Calculated properties

[PBEsol on HSE06 geometries] hexagonal La2O3 (space group P-3m1), Y on La's site, charge +1, spin 1/2, about C1 symmetry, nucleus: La with 7 O at 2.32 to 2.78 Å, 2.78 Å from the atom with the most spin (remark: the isotropic part lacks core polarization): isotropic ¹³⁹La hyperfine coupling a = -12.2 MHz, axial ¹³⁹La hyperfine coupling b (A∥ = a + 2b) = 0.76 MHz